First-principles data

GaN, pair made of a scandium-on-gallium substitution and a gallium monovacancy, charge -1, spin 1, about Cs symmetry, nucleus: N with 3 Ga at 1.92 to 1.93 Å, with the most spin, mean of 2 alike; DD-PBE0 on HSE06 geometries; ¹⁴N isotropic hyperfine coupling constant 17.1 MHz; ¹⁴N anisotropic hyperfine constant b (A∥ = a + 2b) 18.7 MHz; ¹⁴N quadrupole coupling constant e²qQ/h 3.91 MHz; Voronoi spin population of the atom 0.817 electrons
AlN, pair made of a calcium-on-aluminum substitution and a gallium-on-aluminum substitution, charge +1, spin 1, about C1 symmetry, nucleus: N with 3 Al at 1.91 to 1.94 Å and 1 Ca at 2.23 Å, 3.75 Å from the atom with the most spin; PBEsol on HSE06 geometries; ¹⁴N isotropic hyperfine coupling constant 6.92 MHz; ¹⁴N anisotropic hyperfine constant b (A∥ = a + 2b) 12.2 MHz; ¹⁴N quadrupole coupling constant e²qQ/h 3.20 MHz; Voronoi spin population of the atom 0.523 electrons
beta-Si3N4 [P63/m], Ir on Si's site, charge 0, spin 1/2, about Cs symmetry, nucleus: N with 2 Si at 1.69 to 1.71 Å and 1 Ir at 1.97 Å, 1.97 Å from the atom with the most spin, mean of 2 alike; r²SCAN on HSE06 geometries (remark: in a test radical the isotropic part was over 25% off the all-electron value); ¹⁴N isotropic hyperfine coupling constant 7.84 MHz; ¹⁴N anisotropic hyperfine constant b (A∥ = a + 2b) 5.48 MHz
hexagonal BN, pair made of an aluminum-on-boron substitution and a nitrogen-on-boron antisite defect, at the measured lattice, charge -1, spin 1/2, about C1 symmetry, nucleus: N with 3 B at 1.44 to 1.50 Å, 1.5 Å from the atom with the most spin; DD-PBE0 on HSE06 geometries (remark: this charge is never the stable one; a lower, rearranged state exists); ¹⁴N isotropic hyperfine coupling constant 25.5 MHz; ¹⁴N anisotropic hyperfine constant b (A∥ = a + 2b) 4.07 MHz; ¹⁴N quadrupole coupling constant e²qQ/h 0.76 MHz; Voronoi spin population of the atom 0.083 electrons
Si2N2O [Cmc21], N on O's site next to N on O's site, charge -1, spin 1/2, about Cs symmetry, nucleus: N with 3 Si at 1.72 to 1.73 Å, 2.65 Å from the atom with the most spin, mean of 2 alike; HSE (remark: this charge is never the stable one); ¹⁴N isotropic hyperfine coupling constant 8.67 MHz; ¹⁴N anisotropic hyperfine constant b (A∥ = a + 2b) 2.87 MHz; ¹⁴N quadrupole coupling constant e²qQ/h -1.94 MHz; asymmetry parameter η 0.07; Voronoi spin population of the atom 0.049 electrons; s-projected spin magnetization within the atom's PAW sphere 0.004 electrons